r2SCAN predicts that neutral antisite Ni on the Co sublattice (NiCo) in CoNi2Cu (P4/mmm) (32-site supercell, all Δμ = 0 relative to the elemental phases) has an E_form of 0.06 eV.

vdW-DF3-opt2 gives a neutral C interstitial (C(i)) in Hf5Ti2C7 (P-1) (42-site supercell, all Δμ = 0 relative to the elemental phases) (remark: doubtful: it includes the strain energy of another functional's geometry) an E_form of 2.42 eV.